Calculated properties

ferroelectric orthorhombic HfO2, substitutional Si on the Hf site, minimum-energy configuration at every charge state
functional: DD-r2SCAN
remark: the supercell may bias an open shell's anisotropy; not checked against measurements
lowest eigenvalue of the elastic dipole tensor in charge state -1, with the Fermi level at the VBM (positive for lattice expansion): 2.9 eV
median eigenvalue of P_ij for q = -1 and E_F = E_v (positive = lattice expansion): 4.6 eV
highest principal component of the elastic dipole tensor, P_max (charge state -1, Fermi level at the valence band maximum, positive for expansion of the host): 7.3 eV